optB88-vdW on rev-vdW-DF2 geometries run on adsorbate-free β-phase Mo2N(001), ordered monolayer of the thiol C8H18S (R-SH → RS* + ½ H2, R = octyl), areal density 3.69 nm⁻², 2-molecule supercell (remark: not checked against measurements; r2SCAN+rVV10's magnetism here may be an artefact; noisy by about 0.05 eV) finished: bare-substrate work function = 4.15 eV
optB88-vdW on rev-vdW-DF2 geometries run on bare RuAl(110), ordered monolayer of the alcohol C18H38O (R-OH → RO* + ½ H2, R = octadecyl), 5.32 molecules per nm², 2 per cell (remark: not checked against measurements; r2SCAN+rVV10's magnetism here may be an artefact; noisy by about 0.05 eV) finished: bare-substrate work function = 4.91 eV
r2SCAN+rVV10 on rev-vdW-DF2 geometries run on clean θ-TaN(0001) slab terminated in Ta, ordered monolayer of the thiol C6H6S (R-SH → RS* + ½ H2, R = phenyl), areal density 3.84 nm⁻², 2-molecule supercell (remark: not checked against measurements) finished: bare-substrate work function = 5.24 eV
BEEF-vdW on rev-vdW-DF2 geometries run on clean Al(111) single-crystal surface, ordered monolayer of the alkyne C20H38 (R-C≡CH → RCC* + ½ H2, R = octadecyl), areal density 4.84 nm⁻², 1-molecule supercell (remark: not checked against measurements) finished: bare-substrate work function = 4.32 eV
r2SCAN+rVV10 on rev-vdW-DF2 geometries run on clean Ti(0001) single-crystal surface, ordered monolayer of the amine C4H11N (R-NH2 → RNH2*, R = butyl), areal density 4.49 nm⁻², 1-molecule supercell (remark: not checked against measurements; r2SCAN+rVV10's magnetism here may be an artefact) finished: bare-substrate work function = 4.62 eV
optB88-vdW on rev-vdW-DF2 geometries run on clean Co(0001) single-crystal surface, ordered monolayer of the carboxylic acid C8H8O2 (R-COOH → RCOO* + ½ H2, R = benzyl), areal density 4.76 nm⁻², 2-molecule supercell (remark: not checked against measurements; noisy by about 0.05 eV) finished: bare-substrate work function = 5.23 eV
r2SCAN+rVV10 on rev-vdW-DF2 geometries run on bare Ir(111), ordered monolayer of the phosphonic acid C8H19O3P (R-PO(OH)2 → RPO3* + H2, R = octyl), 4.49 molecules per nm², 2 per cell (remark: not checked against measurements) finished: bare-substrate work function = 5.64 eV
BEEF-vdW on rev-vdW-DF2 geometries run on bare WC(0001), ending in W, ordered monolayer of the carboxylic acid C19H38O2 (R-COOH → RCOO* + ½ H2, R = octadecyl), 5.47 molecules per nm², 2 per cell (remark: not checked against measurements) finished: bare-substrate work function = 5.09 eV